Calculated properties

r²SCAN+rVV10 run on HBr/InP(110) (6.1 molecules nm⁻² adsorbed on the clean surface), surface area of 1.47 nm² per cell (remark: a rebuilt layer, which a real surface needn't reach; from a provisional projection) finished: mean H-P ICOHP (added H bonded to 1 P) = -6.55 eV, mean H-P bond order ICOBI (added H bonded to 1 P) = 0.94